DFT results

Formula  Space group  System  Method  Result  measured
ZnZrS2Cl2  P-3m1  -  r²SCAN+D4, averaged at 300 K  average effective mass of holes 0.51 m₀  -
LaLuN2  R-3m  -  r2SCAN  ε_inf 12.61  -
Ruddlesden-Popper strontium orthotitanate  -  -  r2SCAN  isotope-pure κph at room temperature, averaged over directions (BTE, r2SCAN) 6.05 W/m·K; τ_4ph⁻¹/τ_tot⁻¹ for heat-carrying modes (r2SCAN-BTE, T = 300 K) 12 %  -
RbSO2F  Cm  -  HSE06  calculated direct gap Eg^dir 5.06 eV  -
RbHClF  Pmn21  -  PBEsol, harmonic  softest optical mode frequency at q = 0 in GGA-PBEsol (negative if unstable) 32 cm-1; ω_max(Γ) (PBEsol, no NAC) 2642 cm-1; lowest phonon frequency at cell-doubling q-points (PBEsol, negative if imaginary) 21 cm-1; GGA-PBEsol frequency of the leading phonon instability (negative, 0 if absent) 0 cm-1; maximum lattice vibrational frequency at the PBEsol level 2710 cm-1; mean vibrational frequency calculated with the PBEsol functional 445 cm-1  -
AlGeTe  R-3m  -  r²SCAN+D4  atomic volume 28.4 Å³/atom  -
Rb2TaNbO6  Ima2  -  r2SCAN  net spin moment 0.00 μ_B/atom  -
CsAsO3  Pma2  -  r2SCAN  atomic volume 20.9 Å³/atom  -
LaMg2  P63/mmc  -  anisotropic Eliashberg theory in r²SCAN  anisotropic Migdal–Eliashberg critical temperature Tc calculated with r²SCAN 3.6 K  LaMg2 (C15, Fd-3m): superconducting temperature = 1.05 K
AlSbI5  C2  spin polarization neglected  r²SCAN+D4  formation energy -0.55 eV/atom  -
NaAgBr2  P4/mmm  -  HSE06  calculated band-gap energy 2.35 eV  -
Li3NiIr3Si  R-3m  -  r2SCAN  maximum zone-center phonon frequency without the nonanalytic correction 556 cm-1; lowest optical phonon frequency -38 cm-1  -
Li2ThN2  P-3  -  DD-r²SCANH with spin-orbit coupling  DD-r²SCANH Eg(min. direct) − Eg(fundamental) 0.14 eV  -
Rb4CdSb2  R-3m  -  r²SCAN+rVV10  mass density 3.40 g/cc; decomposition energy (negative if stable) -12 meV atom⁻¹; energy of cohesion 1.99 eV/atom  -
TlYTe2  R-3m  -  r²SCAN+rVV10, averaged at 300 K  average effective mass of holes 0.22 m₀  -
Sr2NbO3N  Cmc21  -  the Bethe-Salpeter equation (on r²SCAN's bands)  BSE-calculated electron–hole binding energy of the lowest-lying spin-singlet exciton 0.356 eV; splitting between the lowest singlet and the lowest bright exciton 0.000 meV; E(first non-dark singlet) − E(S1) 0.000 meV; total oscillator strength of the lowest bright exciton 0.75 per nm³; f_osc (first bright exciton, optimal polarization) 2.3 per nm³; ΔEST 103.7 meV  -